Simulation summary

rhombohedral K8HBr3Cl4 (R-3m) by r2SCAN+rVV10 → electron density of states mass 0.65 m_e, effective density of conduction states at 300 K 1.3e+19 per cm³, distance to the next conduction band 0.78 eV, hole mass 21 m_e, hole density of states mass 18 m_e, effective density of valence states at 300 K 1.9e+21 per cm³